First-principles data

TlLaCdBr$_6$ (P-31c, #163) | r2SCAN+rVV10 | mean Tl Bader volume: 32.9 Å3 | mean La Bader volume: 21.9 Å3 | mean Cd Bader volume: 17.1 Å3 | mean Br Bader volume: 41.0 Å3
ruthenium tribromide (P6$_3$/mcm, #193) | r2SCAN+rVV10 | N(E$_F$): 0.67 per eV per atom
SrSn$_4$Se$_6$ (P1, #1) | r2SCAN+rVV10 | EFG tensor eigenvalue V$_{zz}$ for Sr: 5.12 ×10²¹ V/m² | quadrupole asymmetry parameter for strontium: 0.20 | magnitude of e²qQ/h at the Sr site: 37.8 MHz | highest-frequency Sr NQR line: 6.28 MHz
Rb2SiAs2 (Ibam) | r2SCAN+rVV10 | electron density-of-states effective mass: 1.4 mₑ | effective DOS N$_c$ (T = 300 K): 4.3e+19 per cm³ | energy offset of the second conduction band from the first: 0.04 eV | hole effective mass: 0.91 mₑ | valence-band density-of-states effective mass: 1.1 mₑ | valence band effective density of states N$_v$ at 300 K: 3e+19 per cm³